Simulation summary

| formula | space group | case | method | remark | result |
|---|---|---|---|---|---|
| SnV2 | #139 | (100) slab, thickness t = 6.5 Å | DFT (r2SCAN) | doubtful | electronic DOS in a window of about ±0.2 eV centered on the Fermi energy 0.870 states/eV per atom |
| Y3Ru2Zn | P4/mmm | (110) surface, 7.2 Å film | DFT (LDA) | - | electronic DOS in a window of about ±0.2 eV centered on the Fermi energy 0.973 states/eV per atom |
| CuAg4La5 | #123 | (110) slab, thickness t = 10.4 Å | hybrid DFT (HSE06) | - | electronic DOS in a window of about ±0.2 eV centered on the Fermi energy 0.828 states/eV per atom |
| CuPd7As2 | #139 | (100) slab, thickness t = 4.0 Å | optB88-vdW | doubtful | electronic DOS in a window of about ±0.2 eV centered on the Fermi energy 0.412 states/eV per atom |
| AuCu2Zn | - | (100) film, about 8 Å thick | DFT (PBEsol) | - | electronic DOS in a window of about ±0.2 eV centered on the Fermi energy 0.297 states/eV per atom |
| Sc3RhAl3Sn2 | P-62m | (10-10) surface, 12.0 Å film | HISS | - | electronic DOS in a window of about ±0.2 eV centered on the Fermi energy 0.300 states/eV per atom |
| ordered W0.5Mo0.5GeSi | #123 | - | hybrid DFT (HSE06) | - | electronic DOS in a window of about ±0.2 eV centered on the Fermi energy 0.059 states/eV per atom |
| Sr6Sb3O2 | #139 | (101) slab, thickness t = 9.7 Å | hybrid DFT (HSE06) | - | electronic DOS in a window of about ±0.2 eV centered on the Fermi energy 0.655 states/eV per atom |
| Sn8AgAu6 | #148 | (11-20) slab, thickness t = 8.1 Å | DFT (r2SCAN) | doubtful | electronic DOS in a window of about ±0.2 eV centered on the Fermi energy 0.368 states/eV per atom |
| AgPt | - | film with its surfaces parallel to the (110) planes, ≈8-Å-thick layer, film plane {100} in the underlying cubic frame, outermost Ag exchanged for Cu | BEEF-vdW | - | electronic DOS in a window of about ±0.2 eV centered on the Fermi energy 0.721 states/eV per atom |
| TiAl12 | Im-3 | (001) surface, 7.6 Å film | DFT (PBEsol) | - | electronic DOS in a window of about ±0.2 eV centered on the Fermi energy 0.413 states/eV per atom |
| hcp Ba | P63/mmc | (0001) surface, 14.2 Å film | hybrid DFT (HSE06) | - | electronic DOS in a window of about ±0.2 eV centered on the Fermi energy 1.494 states/eV per atom |
| NiPt2Co | #123 | (110) slab, thickness t = 3.8 Å | rVV10+SOC | - | electronic DOS in a window of about ±0.2 eV centered on the Fermi energy 1.645 states/eV per atom; largest single-site spin moment (m_max) 2.002 μB; largest orbital moment magnitude on any atom 0.099 μB |
| RuSrSb2 | #129 | (100) slab, thickness t = 6.5 Å | r2SCAN+D3(BJ)-ATM | doubtful | electronic DOS in a window of about ±0.2 eV centered on the Fermi energy 0.576 states/eV per atom |
| YZn2Ga2 | I4/mmm | (100) surface, 8.1 Å film | r2SCAN+D3(BJ)-ATM | - | electronic DOS in a window of about ±0.2 eV centered on the Fermi energy 0.361 states/eV per atom |
| Fe2WV | - | film with its surfaces parallel to the (110) planes, thickness ≈ 8 Å | HSE12s | - | electronic DOS in a window of about ±0.2 eV centered on the Fermi energy 0.660 states/eV per atom |
| Sn2Sc6O | #225 | - | DFT (PBEsol) | - | electronic DOS in a window of about ±0.2 eV centered on the Fermi energy 1.227 states/eV per atom; Hill-averaged shear modulus G_H 35.37 GPa; Hill-averaged Young's modulus 93.51 GPa; second-order elastic constant C11 116.9 GPa; second-order elastic constant C12 72.97 GPa; second-order elastic constant C44 48.69 GPa |
| ErAg2In | Fm-3m | (110) surface, 7.3 Å film | DFT (PBEsol) | - | electronic DOS in a window of about ±0.2 eV centered on the Fermi energy 2.361 states/eV per atom; spin polarisation in the vicinity of the Fermi level -77.17 %; largest single-site spin moment (m_max) 2.474 μB |
| Nb3Ti4 | #139 | (101) slab, thickness t = 9.7 Å | OFR2 | - | electronic DOS in a window of about ±0.2 eV centered on the Fermi energy 1.581 states/eV per atom |
| CoMgB | #129 | (101) slab, thickness t = 11.9 Å | MS0 | - | electronic DOS in a window of about ±0.2 eV centered on the Fermi energy 0.364 states/eV per atom |
| AlGa2Ni3 | #164 | - | HSEsol | - | electronic DOS in a window of about ±0.2 eV centered on the Fermi energy 0.300 states/eV per atom |
| Zn4ScLa5 | - | film with its surfaces parallel to the (110) planes, about 8 Å thick, with mercury in place of the outermost zinc | vdW-DF-C09 | - | electronic DOS in a window of about ±0.2 eV centered on the Fermi energy 1.097 states/eV per atom |
| MnSi2 | - | film with its surfaces parallel to the (001) planes, about 15 Å thick, with gold in place of the outermost silicon | DFT (PBEsol) | - | electronic DOS in a window of about ±0.2 eV centered on the Fermi energy 0.549 states/eV per atom; spin polarisation in the vicinity of the Fermi level 5.15 %; largest single-site spin moment (m_max) 1.830 μB |
| Au2YMg2 | #139 | (100) slab, thickness t = 6.1 Å | r2SCAN+SOC | - | electronic DOS in a window of about ±0.2 eV centered on the Fermi energy 0.547 states/eV per atom |